DFT results

Q: What does HSE06 hybrid DFT give for N-on-O substitutional defect near the amorphous HfO₂/amorphous InGa₃Zn₂O₈ heterointerface (z = 1.9 Å into a-HfO₂ (z = 0 at interface 1), bonding neighbors: 3 Hf, 1 Zn) (remark: one site in one model)?
A: The net spin magnetic moment in charge state +1 is 0.00 Bohr magnetons, the minimum bond length at the N atom (N–O bond), charge state +1 is 1.492 Å and the IAO-based partial atomic charge on N at total charge +1 is -0.71 e.

Q: What does r2SCAN meta-GGA give for an extra La atom in amorphous SiOₓ with x = 1.75 (net charge +2, mean of per-cell minimum-energy sites) (remark: the glass is a bond-switching model)?
A: The net magnetic moment (spin) is 1 Bohr magnetons.

Task: estimate the HSE06 hybrid DFT result for a Si-site vacancy near SiO₂ on Si(001), model #3 (2.1 Å into the Si from interface 1, at a site bonded to 4 Si) (remark: one site in one model; the defect moves or rebonds away from this site; its rebonding leaves an atom further out short of a bond).
Answer: net spin magnetic moment in charge state +1 1 Bohr magnetons, d(Si–Si), shortest across the vacancy in the +1 charge state 2.39 Å and max. Hirshfeld spin per atom (Si, q = +1) 0.57 Bohr magnetons

Task: estimate the HSE06 hybrid DFT result for the H-decorated N_O defect in the near-interface region of a-Al₂O₃ on bixbyite In₂O₃(001) (located in bixbyite-type In₂O₃ at a distance of 2.5 Å from interface 1) (remark: one site in one model; the passivant doesn't stay bonded at the defect; its depth differs with its charge).
Answer: net spin magnetic moment in charge state +6 0.00 Bohr magnetons

Q: What does HSE06 hybrid DFT give for a Si vacancy close to the SiO₂/strained Si₀.₅Ge₀.₅(001) interface (in-plane lattice constant of Si) (z = 0.6 Å into a-SiO₂ (z = 0 at interface 1), bonding neighbors: 1 Ge, 2 O, 1 Si) (remark: one site in one model; its rebonding leaves an atom further out short of a bond)?
A: The net spin magnetic moment in charge state -1 is 1 Bohr magnetons, the shortest Si-Ge internuclear distance across the vacancy with the defect in charge state -1 is 2.43 Å and the max. Hirshfeld spin per atom (Ge, q = -1) is 0.48 Bohr magnetons.

Q: What does HSE06 hybrid DFT give for substitutional N on an O site with added H near the amorphous Al₂O₃/amorphous InGaZnO₄ interface (distance from interface 1 into the amorphous InGaZnO₄: 6.5 Å) (remark: one site in one model; the passivant doesn't stay bonded at the defect; its depth differs with its charge)?
A: The net spin magnetic moment in charge state +5 is 1 Bohr magnetons and the max. Hirshfeld spin per atom (N, q = +5) is 0.52 Bohr magnetons.

Task: estimate the HSE06 hybrid DFT result for interstitial H near the HfO₂–GaAs(001) interface (Ga-terminated GaAs) (0.1 Å into the GaAs from interface 2, the lower cation-terminated (001) face of GaAs against HfO2, bonded to 1 O at charge +1, bonded to 1 Ga + 1 Hf at charge -1) (remark: one site in one model).
Answer: net spin magnetic moment in charge state +1 0.00 Bohr magnetons, minimum bond length at the H atom (H–O bond), charge state +1 0.977 Å and IAO-based partial atomic charge on H at total charge +1 0.37 e

Q: What does r²SCAN+rVV10 give for one Br atom on free-standing monolayer 1H-MoS₂ with a double S vacancy spanning both faces at minimum separation (translocation transition state) (remark: bonds of the sheet break open; new bonds form within the sheet)?
A: The net spin moment is 1 Bohr magnetons, the magnitude of the largest atomic moment opposing the main one, in its PAW sphere is 0.12 Bohr magnetons and the magnitude of the largest atomic moment in its PAW sphere is 0.55 Bohr magnetons.